Simulation summary

single Cu adatom on Co(0001) with Cr in a quarter of its top layer; RPBE (remark: the added element's arrangement is assumed); distance to the closest Co atom at the transition state for the easiest surface hop 2.33 angstrom; saddle-point height over the outermost atom of the clean surface, lowest-energy hopping path 1.87 angstrom; atoms-in-molecules (AIM) charge at the saddle point of the minimum-barrier hop -0.06 e; adatom spin moment magnitude (Hirshfeld) at the lowest-barrier hopping saddle point 0.03 Bohr magnetons